First-principles data

According to a collision-limit estimate on ωB97M(2)//PBE0-D3(BJ), the gas-phase reaction MoF3(OH)2 → MoF2(OH)2 + F (remark: not checked against measurements) has a log10(k∞,max/s⁻¹) at 200 °C of -30.0, a log10(k∞,max/s⁻¹) at 300 °C of -21.7 and a log10(k∞,max/s⁻¹) at 400 °C of -15.9.